Simulation summary

When the gas-phase dissociation Ru(CO)4(thf) → Ru(CO)3(thf) + CO (thf: tetrahydrofuran) is calculated with PBE0-D3(BJ)//ωB97X-D3(BJ) (remark: not checked against measurements), the BDE at 0 K is 1.19 eV.
When the gas-phase dissociation InMe2(CF3) → InMe(CF3) + CH3 is calculated with CCSD(T)//ωB97X-D3(BJ) (remark: not checked against measurements), the BDE at 0 K is 2.73 eV.
We ran r2SCAN-D4//ωB97X-D3(BJ) on the removal of one bromine atom from an isolated RuClBr₂ molecule to leave RuClBr (remark: not checked against measurements) and found that its BDE at 0 K is 2.37 eV.
When the removal of one chlorine atom from an isolated MgHCl molecule to leave MgH is calculated with B2GP-PLYP-D3(BJ)//ωB97X-D3(BJ) (remark: not checked against measurements), the BDE at 0 K is 4.83 eV.